First-principles data

- amorphous InGaZnO4 of low density (5.24 g/cm³), H atom (neighbours Zn at 1.64 Å (which has 3 O), In at 1.96 Å (5 O); nearest O at 2.74 and 2.74 Å) at interstitial H (charge -1; as H on metal; nearest metals Zn at 1.6 Å, In at 2.0 Å, Ga at 2.9 Å, Ga at 3.1 Å and In at 3.3 Å): HSE06 on r²SCAN geometries (remark: such values missed their lab check, which had only other elements; a learned potential made the glass; usually not the lowest form at this charge) nuclear quadrupole coupling constant C_Q of ²H 0.065 MHz, electric-field-gradient (EFG) asymmetry η 0.32